Calculated properties

r2SCAN predicts that Rh Σ5 (001) twist GB (fcc) with N (solute in its most stable interstitial site, area per solute 0.72 nm²) (remark: this method missed its lab check) has an E_seg relative to an interstitial site in bulk Rh (negative if bound) of -0.83 eV.